Computed values

A surface Hf atom (bonded to 4 O, and to O and F of the adsorbate; 0.8 Å below the adsorbate-free surface's top heavy atom) beside intact adsorbed hexafluoroacetylacetone (enol) on bare m-HfO2(001) surface (coverage = 0.95/nm2) was studied in r²SCAN on r²SCAN+rVV10 geometries (remark: the surface is metastable, as it has a lower form; at best metastable, as a reacted form is lower; a bond of the surface opens), where its Bader charge of Hf (ground state) equals 2.59 e and its Bader charge of Hf (with the core hole, counting its charge) equals 2.74 e.